First-principles data

niobium(IV) iodide(021) surface (space group Cmc2₁) by r2SCAN+rVV10 → surface energy 0.15 J/m²
C1 N4 Sc5 (space group I4/m) by r²SCAN → shear modulus 139 GPa, Young's modulus 338 GPa
In1 O8 Rb1 W2(101̄3) surface (space group P3̄m1) by r²SCAN → surface energy 0.37 J/m²
Ga1 Sn1 Sr1(101̄2) surface (space group P6₃/mmc) by r²SCAN → surface energy 0.78 J/m²
double perovskite La₂MgGeO₆ by DD-r2SCANH with spin-orbit coupling → computed band gap 6.93 eV
La2 O1 Sc2(0001) surface (space group P3̄m1) by r²SCAN → surface energy 0.76 J/m²
Gd1 In2 Zn1 (space group C2/m) by r²SCAN → density 8.11 g/cm³, energy above competing phases 92 meV/atom, cohesive energy 2.97 eV/atom, states at Fermi level 0.38 per eV per atom
Ag2HgSiS4 (space group Pna21) by G0W0 from r2SCAN, with spin-orbit coupling where it matters, at 300 K → density-of-states mass of the electrons by G0W0 0.21 mₑ